Calculated properties

| Crystal | Symmetry | Theory | Remark | ΔH_mix relative to ScZnAlO₄ (Imma) and ScMgAlO₄ (Imma) [meV atom⁻¹] |
|---|---|---|---|---|
| Sc₂MgZnAl₂O₈ | No. 44 | SCAN | doubtful: it includes the strain energy of another functional's geometry | -1.212 |